1. Ti2SiGe (C2/m): LDA (remark: doubtful: it includes the strain energy of another functional's geometry) E_f -0.6 eV per atom
2. Sc2Sb2SeTe5 (Cm), (010) surface plane, 6.0 Å thick layer: PBEsol electron affinity 4.6 eV
3. SnMoSSe3 (Cm): PBE+D3(BJ) cell volume per atom 22 Å3/atom
4. Ni3Sn4 (C2/m), (001) surface, 5.0 Å film: r2SCAN work function φ 4.4 eV